Task: estimate the PET-OMat-S (machine-learned potential) result for tetragonal LaIrSi$_3$ (I4mm) (-2% biaxial strain in the (001) plane).
Answer: lowest zone-center optical phonon frequency (negative if imaginary) 117.1 cm⁻¹

Task: estimate the SevenNet-l3i5 (machine-learned potential) result for tetragonal ordered Mg$_{0.5}$Cd$_{0.5}$Te (P-4m2) (+2.4% uniaxial strain along [001], other dimensions held).
Answer: lowest zone-center optical phonon frequency (negative if imaginary) 39.33 cm⁻¹

Task: estimate the PBEsol result for B4 magnesium oxide (+2.4% uniaxial strain along [0001]).
Answer: lowest zone-center optical phonon frequency (negative if imaginary) 179.1 cm⁻¹

Task: estimate the PBE+D3(BJ) result for CdI2-type platinum dioxide (+3.6% biaxial strain in the (0001) plane, other dimensions held).
Answer: lowest zone-center optical phonon frequency (negative if imaginary) 461.6 cm⁻¹ and relative permittivity ε$_r$ (electronic contribution, averaged over directions) 9.677

Q: What does PET-OMat-S+D3(BJ) (machine-learned potential) give for hexagonal ordered AlSe$_{0.5}$S$_{0.5}$ (P-6m2)?
A: The lowest zone-center optical phonon frequency (negative if imaginary) is 25.80 cm⁻¹.

Q: What does PET-OMAD-S (machine-learned potential) give for PbGeSTe (Pmmn)?
A: The lowest zone-center optical phonon frequency (negative if imaginary) is -58.66 cm⁻¹.

Q: What does PET-OMAD-S (machine-learned potential) give for rhombohedral PbZnTe$_2$ (R-3m)?
A: The lowest zone-center optical phonon frequency (negative if imaginary) is 30.86 cm⁻¹.

Q: What does PBE+D3(BJ) give for PbGe3 (P3m1)?
A: The lowest zone-center optical phonon frequency (negative if imaginary) is 30.41 cm⁻¹.

Task: estimate the PET-OMAD-S (machine-learned potential) result for SC16 GaAs (Pa-3).
Answer: lowest zone-center optical phonon frequency (negative if imaginary) 67.45 cm⁻¹

Q: What does MACE-MPA-0 (machine-learned potential) give for orthorhombic RhPtPb$_4$ (Cmme)?
A: The lowest zone-center optical phonon frequency (negative if imaginary) is 25.45 cm⁻¹.

Task: estimate the PET-OMat-S (machine-learned potential) result for orthorhombic Zr$_3$Ag$_3$Zn$_2$ (Pmm2).
Answer: lowest zone-center optical phonon frequency (negative if imaginary) -51.67 cm⁻¹

Task: estimate the SevenNet-l3i5 (machine-learned potential) result for monoclinic Nb$_3$VO$_8$ (C2/m).
Answer: lowest zone-center optical phonon frequency (negative if imaginary) -84.87 cm⁻¹

Q: What does PBE give for monoclinic Sn$_3$Si$_2$GeO$_{12}$ (P2) (at 2.5 GPa)?
A: The lowest zone-center optical phonon frequency (negative if imaginary) is 58.54 cm⁻¹, the relative permittivity ε$_r$ (electronic contribution, averaged over directions) is 3.478 and the mean long-wavelength refractive index is 1.865.

Task: estimate the r²SCAN result for cubic SrCo$_2$ (Fd-3m) (on the lattice of SrRh2).
Answer: lowest zone-center optical phonon frequency (negative if imaginary) -66.92 cm⁻¹

Task: estimate the PBE+D3 result for trigonal ordered CuIn$_{0.5}$Ga$_{0.5}$O$_2$ (P-3m1).
Answer: lowest zone-center optical phonon frequency (negative if imaginary) 43.24 cm⁻¹

Q: What does PBEsol give for monoclinic ordered Hf$_{0.5}$Ti$_{0.5}$SnO$_4$ (C2/m)?
A: The lowest zone-center optical phonon frequency (negative if imaginary) is 95.04 cm⁻¹, the relative permittivity ε$_r$ (electronic contribution, averaged over directions) is 5.128 and the mean long-wavelength refractive index is 2.265.